Computed values

When H solute at the Σ3 (111)[1-10] STGB in fcc Rh (one segregated atom for every 0.75 nm² of boundary) is calculated with r²SCAN (remark: this method missed its lab check), the impurity segregation energy at the preferred site with respect to an interstitial position in bulk Rh (negative = exothermic) is 0.00 eV.
We ran PBEsol on randomly placed Cl atoms on C sites in WC (P-6m2) (defect-to-lattice-site ratio 2.9:100, corresponding to 6% of the carbon positions) and found that its typical d_NN(Cl–Cl) is 5.25 Å, its typical nearest-neighbor distance from Cl to C is 2.83 Å, its typical nearest-neighbor distance from Cl to W is 2.30 Å, its typical d_NN(C–C) is 2.84 Å, its typical nearest-neighbor distance from C to W is 2.16 Å and its typical d_NN(W–W) is 2.80 Å.
When a free pair of neutral cobalt and ruthenium atoms (lowest-lying state found, taken as positive with the positive pole at Ru) is calculated with scalar-relativistic r2SCAN, the dipole moment μ at an interatomic distance of 1.3 Å is 1.22 D, the dipole moment μ at an interatomic distance of 1.4 Å is 1.16 D, the dipole moment μ at an interatomic distance of 1.5 Å is 1.22 D, the dipole moment μ at an interatomic distance of 1.6 Å is 1.06 D, the dipole moment μ at an interatomic distance of 1.8 Å is 0.45 D and the dipole moment μ at an interatomic distance of 2 Å is 0.36 D.
When the gas-phase ion-pair formation e⁻ + GeF4(thf) → GeF3(thf)⁺ + F⁻ + e⁻ (thf: tetrahydrofuran) is calculated with ωB97M-V//ωB97X-D3(BJ) (remark: not checked against measurements), the thermodynamic energy threshold E_thr at 0 K is 8.57 eV.
When the gas-phase reaction Hf(MeCp)2(CH3)2 + SiH3NHSiH3 → Hf(N(SiH3)2)(MeCp)2(CH3) + CH4 (second reactant: a molecular model of an imide bridge; surface modeled: silicon nitride) is calculated with transition-state theory with Eckart tunneling on PW6B95-D3(BJ)//ωB97X-D3(BJ) (remark: not checked against measurements), the base-10 logarithm of the limiting high-pressure rate constant k_∞ in cm³ molecule⁻¹ s⁻¹ at 100 °C is -23.5, the base-10 logarithm of the limiting high-pressure rate constant k_∞ in cm³ molecule⁻¹ s⁻¹ at 200 °C is -22.3, the base-10 logarithm of the limiting high-pressure rate constant k_∞ in cm³ molecule⁻¹ s⁻¹ at 300 °C is -21.5 and the base-10 logarithm of the limiting high-pressure rate constant k_∞ in cm³ molecule⁻¹ s⁻¹ at 400 °C is -20.8.
We ran PBE0-D3(BJ) on gaseous SnCl4(SMe2) and found that its coordination bond length Sn-Cl, central atom to ligand is 2.330 Å, its coordination bond length Sn-S, central atom to ligand is 2.739 Å, its intrinsic atomic orbital partial charge on the central tin is 1.22 e and its central-atom Sn charge from Bader charge analysis is 2.05 e.
We ran r2SCAN+rVV10 on one Ag atom on a free-standing pristine WSe2 monolayer with the trigonal prismatic 1H structure (remark: this method missed its lab check) and found that its binding energy at the most stable site, relative to the free atom (positive = bound) is 0.71 eV, its E_TS (through-sheet penetration, free atom = 0) is 3.85 eV, its energy change on moving one Ag atom from the bulk to its most stable site is 2.46 eV and its ΔE_TS for passing through the sheet (ref. bulk Ag) is 7.01 eV.
We ran CCSD(T)//ωB97X-D3(BJ) on the gas-phase reaction MoO2Br2 + SiH3OH → MoO2(OSiH3)Br + HBr (second reactant: a molecular model of a lone silanol, in its smallest model; surface modeled: silica) (remark: not checked against measurements; its basis overbinds saddles with such heavy atoms, so the barrier is probably too low) and found that its ΔH‡ (298 K, singlet path, vs. separated reactants) is 34.8 kJ/mol.